DFT results

r²SCAN gives Ti2Ir2SnS (#122) a net magnetic moment μ of 0.00 Bohr magnetons per atom.
r²SCAN predicts that YMg2Au (#63) has an atomic volume of 22.8 Å³ per atom.
the study of a defect (r2SCAN, against HSE06's band edges) gives a Zn substitutional on Ga in SrPbGaTaO6 (#146) a ΔHf of the defect at EF = E_VBM + Eg/2 in its most favorable growth limit of 0.40 eV.
r2SCAN+rVV10 predicts that Cd5(SH)S4Cl(010) (#31) (remark: about 1.0 eV more on a face of like energy) has a semilocal IP of 6.21 eV and a semilocal EA of 4.36 eV.
r²SCAN predicts that CsInB2N2 (#194) has a net magnetic moment μ of 0.00 Bohr magnetons per atom.
derived from HSE06, and from the study of self-trapping (r2SCAN+rVV10, with the carrier's self-interaction removed), with any spin-orbit correction predicts that (NH4)2C2O4·H2O (#18) has a calculated band gap (including any spin-orbit correction) minus the self-trapped hole level depth of 1.66 eV.
r²SCAN predicts that ordered BeTe0.5Se0.5 (#33) has a mass per unit volume of 4.70 g/cm3, an E_compound − E_competing phases of 32 meV atom⁻¹ and a cohesive energy (E_coh) of 3.77 eV/atom.
BEEF-vdW, on RPBE's structures gives RbPtSb(110) (#198) (slab: large) a BEEF-vdW hydrogen adsorption energy E_ads of -0.06 eV, a BEEF-vdW-computed energy of adsorption for CO of -1.15 eV and a difference in adsorption energies (H minus CO) at the BEEF-vdW level of 1.09 eV.
r²SCAN gives Ba6IrO8 (#225) a shear elastic modulus of 35 GPa and a Young's modulus of 92 GPa.
r2SCAN with independent particles and HSEsol's gap gives AgAl27Sn14Te14 (#1) (gap: own, wavelength: 1310, thickness: 500) a spread in the absorption edge across light polarizations of 0.05 eV, an absorption coefficient at 1310 nm of 1.90 per μm, a photovoltaic efficiency limit for an absorber thickness of 500 nm of 23.3 % and a high-frequency dielectric constant ε∞ in the independent-particle approximation of 11.72.
r²SCAN gives Zr3Co39Ga38 (#75) a formation energy per atom of -0.19 eV/atom.
r²SCAN gives Cu2MoO4 (#70) a depth of the electron polaron state below the conduction band minimum of 0.75 eV, an energy gain on self-trapping of an excess electron of 0.21 eV and an E_CBM − E_level for an electron self-trapped on molybdenum of 0.75 eV.